Simulation summary

| Crystal | Symmetry | System | Method | Remark | Result | experiment |
|---|---|---|---|---|---|---|
| InGaTe2 | - | sheet, two layers, parallel, Te over a hollow | PBE+D4 | - | theoretical smallest direct gap 0.918 eV | - |
| Co3Ni3N2 | P321 | 1 + 1 superlattice | MACE-MPA-0 (machine-learned potential) | - | shear modulus (Hill average) 65.28 GPa; Young's modulus (Hill average) 175.1 GPa; highest zone-centre vibration of the computed cell 444.0 cm⁻¹; Poisson's ratio (Hill average) 0.341; longitudinal speed of sound in a polycrystal 5.687 km/s; transverse speed of sound in a polycrystal 2.794 km/s | - |
| NiMnCd2S4 | P3m1 | (1,1) superlattice | r²SCAN | - | theoretical band gap 0.0 eV | - |
| TiZrSiGe | Pm | - | LDA | - | volume 16 Å³/atom | - |
| VCr | P4/mmm | 3 + 3 superlattice | PBEsol | - | density of states within about 0.4 eV of the Fermi level 0.853 states/eV per atom; Drude plasma energy (mean over directions) 6.463 eV; Drude plasma energy (in the basal plane) 6.869 eV; Drude plasma energy (along c) 5.561 eV; resistivity times mean free path, ρλ (mean over directions) 6.223 10⁻¹⁶ Ω m²; resistivity times mean free path, ρλ (in the basal plane) 5.524 10⁻¹⁶ Ω m² | - |
| SnSr6GeO2 | P4/mmm | (1,1) superlattice | PBEsol | - | volume 26 Å³/atom | - |
| Cd2AsI | - | sheet, two layers, turned 180°, I over a hollow | HSE06@PBE | - | theoretical band gap 0.8 eV | - |
| Ga2SeS | - | 2D sheet, parallel bilayer, S-on-Ga stacking | PET-OMat-S+D3(BJ) (machine-learned potential) | - | binding energy of the two layers 0.288 J/m² | - |
| Hg2PbZnS2Te2 | P3m1 | (2,2) superlattice | r²SCAN | doubtful | theoretical band gap 0.0 eV | - |
| MgCd3Se2S2 | P-42m | 2 + 2 superlattice | PBE | - | volume 27 Å³/atom | - |
| SnSe2 | - | 2D sheet, bilayer, parallel stacking, Se over Se | LDA | - | electron affinity 5.5 eV | - |
| ZrSSe | - | sheet, two layers, turned 180°, S over Zr | r²SCAN | - | theoretical band gap 0.8 eV | - |
| Ni2FeMnGe2 | P-3m1 | (1,1) superlattice | optB86b-vdW | - | volume 12 Å³/atom | - |
| GaSe | - | 2D sheet | PBE+D3(BJ) | - | theoretical smallest direct gap 2.151 eV | - |
| Ni2Co2RuFe | Pm | (1,1) superlattice | MACE-MPA-0 (machine-learned potential) | - | energy of formation 0.1 eV/atom | - |
| cubic LaAlO3 | Pm-3m | - | vdW-DF-cx | doubtful: it includes the strain energy of another functional's geometry | energy of formation -3.6 eV/atom | LaAlO3 (perovskite, R-3c): formation enthalpy -1801.6 kJ/mol, or -3.7345 eV/atom (298 K) |
| RuRhCoNi | Pc | 2 + 2 superlattice | PBEsol | - | density 11.03 g/cm³; mean distance to the nearest neighbour 2.480 Å; lattice constant a 8.144 Å; lattice constant b 5.239 Å; lattice constant c 4.540 Å; β of the conventional cell 90.01 ° | - |
| Bi2MnTe4 | - | 2D sheet, bilayer, parallel stacking, Te over Te | PBE+D3(BJ) | - | electron affinity 4.1 eV | - |
| Ti2Nb2Si3Pd | Pmmm | - | PET-OMAD-S (machine-learned potential) | - | energy of formation -0.6 eV/atom | - |
| NbTiSi2 | Immm | - | PET-MAD-S 1.6 (machine-learned potential) | - | volume 15 Å³/atom | - |
| FeCoNi | Pmc21 | 2 + 2 superlattice | PET-OMat-S (machine-learned potential) | - | volume 11 Å³/atom | - |
| NiMnCd2O4 | P3m1 | (2,2) superlattice | PBE | not the ground state; doubtful: it includes the strain energy of another functional's geometry | energy of formation -0.9 eV/atom | - |
| Sn2Ge2SSe3 | Pm | (2,2) superlattice | rev-vdW-DF2 | - | hole mass (harmonic mean over directions) 0.354 m_e | - |
| Ga2InScO6 | P-3m1 | (1,1) superlattice | LDA | - | density 5.976 g/cm³; mean distance to the nearest neighbour 1.962 Å; lattice constant a 3.283 Å; lattice constant c 11.77 Å; mean distance from In to its 6 nearest neighbours 2.169 Å; mean distance from Sc to its 6 nearest neighbours 2.123 Å | - |
| BiSnSbTe4 | - | 2D sheet, 180°-twisted bilayer, Te-on-Bi stacking | rVV10 | - | binding energy of the two layers 0.400 J/m² | - |
| InAl3As2P2 | Amm2 | 3 + 3 superlattice | r²SCAN | doubtful | mean electron mass 0.34 m_e | - |
| PbGeC2 | P63mc | - | PET-OMat-S (machine-learned potential) | - | elastic constant C44 69.91 GPa; highest zone-centre vibration of the computed cell 722.8 cm⁻¹ | - |
| Al4Cu2NbTi | P-4m2 | - | revPBE | - | volume 15 Å³/atom | - |
| Tl2TeCl6 | Fm-3m | - | r²SCAN | - | energy of formation -1.0 eV/atom | - |
| Ga4PAs2Sb | Amm2 | - | PBE | - | energy of formation -0.3 eV/atom | - |
| Li2BrCl | P-3m1 | 3 + 3 superlattice | PBE | - | volume 19 Å³/atom | - |
| HfS2 | - | sheet, two layers, turned 180°, S over Hf | HSE06@PBE | - | electron affinity 4.8 eV | - |